With r2SCAN+rVV10, we obtain for CaSrS<sub>2</sub> (P4/mmm) a ΔE<sub>f</sub> of -2.5 eV atom⁻¹.
With DFT-r2SCAN, we obtain for In<sub>2</sub>RuCoLa<sub>6</sub> (Fm-3m) an electronic DOS at the Fermi energy of 0.91 per eV per atom.
With r2SCAN+rVV10, we obtain for CH<sub>6</sub>F<sub>6</sub>N<sub>3</sub>P (R-3m) a theoretical lowest direct bandgap of 6.00 eV.
Calculations on SnInPd<sub>4</sub>Ba<sub>2</sub> (P-3m1) with DFT-r2SCAN yield an imaginary part of the dielectric constant due to interband transitions at 3 eV of 5.9 and an imaginary part of the dielectric constant due to interband transitions at 5 eV of 4.4.
Calculations on AlMnMoC (P-3m1) with DFT-r2SCAN yield a ΔE<sub>f</sub> of -0.2 eV atom⁻¹.
Calculations on Ba4InTe5 (I4) with r2SCAN+rVV10 yield a mean atomic volume of 41 Å^3/atom.
Calculations on PaSrF<sub>6</sub> (Fm-3m) with DFT-r2SCAN yield a mean atomic volume of 25 Å^3/atom.
Calculations on Y6RhSn2 (P-62m) with DFT-r2SCAN yield a theoretical E<sub>gap</sub> with SO coupling of 0.00 eV.
Calculations on BaIr3Ge2 (P6/mmm) with DFT-r2SCAN yield an electronic DOS at the Fermi energy of 0.30 per eV per atom.
With r2SCAN+rVV10, we obtain for ScNiBaSe<sub>3</sub> (P-1) a hole mass 8° off [11−1] of 0.51 m₀, a m* of holes at 13° from the a-axis of 2.1 m₀ and a hole mass 3° off [011] of 27 m₀.
With DFT-r2SCAN, we obtain for W<sub>2</sub>YLaC<sub>3</sub> (Cm) an elastic tensor component C<sub>44</sub> of 91.0 GPa, an elastic tensor component C<sub>55</sub> of 113 GPa, an elastic tensor component C<sub>66</sub> of 102 GPa, an elastic tensor component C<sub>15</sub> of 11.7 GPa, an elastic tensor component C<sub>25</sub> of 6.3 GPa and an elastic tensor component C<sub>35</sub> of 55.7 GPa.
With DFT-r2SCAN, we obtain for Y2Ni4Ga3Si (P-4m2) a mean atomic volume of 16 Å^3/atom.